Q: What does r2SCAN+D3(BJ) give for substitutional P on the Se site (P_Se) (site 3 of 3) in Se3 Te3 Ti1 Zr2 [P3m1] (substituted fraction x = 1/12)?
A: The unit-cell parameter a is 3.808 Å, the lattice parameter c is 19.00 Å, the avg. dopant–NN distance (3 neighbors) is 2.563 Å and the change in cell volume per atom is -1.780 %.

Q: What does r2SCAN meta-GGA give for As7 Ga5 In3 Sb1 [Pm]?
A: The unit-cell parameter a is 7.222 Å, the unit cell dimension b is 4.161 Å, the lattice parameter c is 13.87 Å, the crystallographic density D_x is 5.416 g/cm³, the mean nearest-neighbour distance is 2.511 Å and the angle β between the conventional lattice vectors a and c is 99.95 deg.

Task: estimate the r2SCAN+D3(BJ) result for H6NC2OCl [P21/m].
Answer: unit-cell parameter a 5.821 Å, unit cell dimension b 6.135 Å and lattice parameter c 6.220 Å

Q: What does r2SCAN meta-GGA give for Cs1 Na2 Rb1 Se2 [P4mm]?
A: The unit-cell parameter a is 4.935 Å and the lattice parameter c is 8.007 Å.

Task: estimate the r2SCAN meta-GGA result for Al4 Ba2 Mg1 Zn3 [P-4m2].
Answer: unit-cell parameter a 4.508 Å and lattice parameter c 11.57 Å

Task: estimate the HSE06 hybrid DFT result for AgAlSnSe4 [I-4].
Answer: unit-cell parameter a 6.016 Å and lattice parameter c 10.72 Å

Q: What does r2SCAN meta-GGA give for Al1 Hf4 Ni1 [P4/mcc]?
A: The unit-cell parameter a is 6.597 Å and the lattice parameter c is 5.247 Å.

Q: What does r2SCAN meta-GGA give for Na substituting for Fe (8-fold site) in Fe3Al2Si3 [P-1] (1 in 18) (remark: doubtful)?
A: The unit-cell parameter a is 4.589 Å, the unit cell dimension b is 6.321 Å, the lattice parameter c is 7.481 Å, the avg. dopant–NN distance (8 neighbors) is 2.585 Å and the change in cell volume per atom is 2.627 %.

Q: What does HSE06 hybrid DFT give for S3 Sn1 Sr1 [R-3]?
A: The unit-cell parameter a is 6.790 Å and the lattice parameter c is 19.42 Å.

Q: What does r2SCAN meta-GGA give for Te substituting for S (next to 3 Sn) in a sheet of TaSn2S4Se2 (1 in 12)?
A: The unit-cell parameter a is 3.627 Å, the unit cell dimension b is 19.88 Å, the geometric thickness (center to center of the outermost atoms) is 3.588 Å, the avg. dopant–NN distance (3 neighbors) is 2.885 Å and the per-atom area change ΔA/A_0 is 1.243 %.

Task: estimate the DFT (PBEsol) result for O1 Te1 U1 [P4/nmm].
Answer: unit-cell parameter a 3.940 Å and lattice parameter c 7.391 Å
Experiment gives it a = 4, c = 7.49 Å (PbFCl type).

Q: What does HSE06 hybrid DFT give for In2CS [P-4m2]?
A: The unit-cell parameter a is 3.818 Å, the lattice parameter c is 5.660 Å, the crystallographic density D_x is 5.509 g/cm³, the mean nearest-neighbour distance is 2.295 Å and the average distance d_avg from C to the 4 nearest atoms is 2.199 Å.

Task: estimate the r2SCAN meta-GGA result for substitutional Sb on the Hf site (Sb_Hf) in Ge1 Hf2 [I4/mcm] (substituted fraction x = 1/16).
Answer: unit-cell parameter a 6.625 Å, lattice parameter c 5.283 Å, avg. dopant–NN distance (15 neighbors) 3.252 Å and change in cell volume per atom 0.620 %

Q: What does r2SCAN meta-GGA give for Cu1 Ga1 Ge1 [F-43m]?
A: The unit-cell parameter a is 5.804 Å, the crystallographic density D_x is 6.996 g/cm³, the mean nearest-neighbour distance is 2.513 Å and the shortest interatomic contact is 2.513 Å.

Q: What does r2SCAN meta-GGA give for Nb5C4N [R-3m]?
A: The unit-cell parameter a is 3.158 Å and the lattice parameter c is 38.77 Å.

Q: What does rVV10 give for Ga7 In1 S4 Te4 [P31m]?
A: The unit-cell parameter a is 6.843 Å and the lattice parameter c is 32.66 Å.

Q: What does r2SCAN meta-GGA give for Ca2 Hf1 Ir3 [P63/mmc]?
A: The unit-cell parameter a is 5.709 Å and the lattice parameter c is 8.159 Å.

Task: estimate the r2SCAN meta-GGA result for substitutional Lu on the Hf site (Lu_Hf) (8-fold site) in Ge1 Hf3 O8 [I-42m] (substituted fraction x = 1/12).
Answer: unit-cell parameter a 4.997 Å, lattice parameter c 10.50 Å, avg. dopant–NN distance (8 neighbors) 2.282 Å and change in cell volume per atom 1.089 %

Q: What does r2SCAN meta-GGA give for substitutional Al on the Zn site (Al_Zn) (next to 4 Ca and 4 Sr) in Ca3 Sr1 Zn2 [P4mm] (substituted fraction x = 1/8)?
A: The unit-cell parameter a is 3.768 Å, the lattice parameter c is 13.56 Å, the avg. dopant–NN distance (8 neighbors) is 3.263 Å and the change in cell volume per atom is 0.859 %.

Q: What does HSE06 hybrid DFT give for As1 Rh1 Te1 [P213]?
A: The unit-cell parameter a is 6.160 Å, the crystallographic density D_x is 8.678 g/cm³, the mean nearest-neighbour distance is 2.536 Å and the average distance d_avg from Te to the 4 nearest atoms is 2.616 Å.
As measured, As1 Rh1 Te1 (pyrite-type derivative) has a density of 8.66 g/cm³ (298 K, X-ray density).

Q: What does r2SCAN meta-GGA give for FePd3Ni2 [P2/m]?
A: The unit-cell parameter a is 3.824 Å, the unit cell dimension b is 3.628 Å, the lattice parameter c is 5.998 Å, the crystallographic density D_x is 10.37 g/cm³, the mean nearest-neighbour distance is 2.616 Å and the average distance d_avg from Fe to the 12 nearest atoms is 2.646 Å.

Q: What does r2SCAN meta-GGA give for substitutional Zn on the Pt site (Zn_Pt) (site 1 of 5) in Ag5 Pt7 [Pmm2] (substituted fraction x = 1/21)?
A: The unit-cell parameter a is 2.773 Å, the unit cell dimension b is 8.438 Å, the lattice parameter c is 8.160 Å, the avg. dopant–NN distance (12 neighbors) is 2.820 Å and the change in cell volume per atom is -0.232 %.

Q: What does r2SCAN meta-GGA give for Ag1 Mo3 [Cmmm]?
A: The unit-cell parameter a is 3.187 Å, the unit cell dimension b is 4.387 Å, the lattice parameter c is 9.154 Å, the crystallographic density D_x is 10.27 g/cm³, the mean nearest-neighbour distance is 2.706 Å and the shortest interatomic contact is 2.704 Å.

Task: estimate the r2SCAN+rVV10 result for substitutional Pb on the Al site (Pb_Al) in Al1 In1 Te3 [R3m] (substituted fraction x = 1/7).
Answer: unit-cell parameter a 4.200 Å, lattice parameter c 29.92 Å, avg. dopant–NN distance (6 neighbors) 3.155 Å and change in cell volume per atom 4.866 %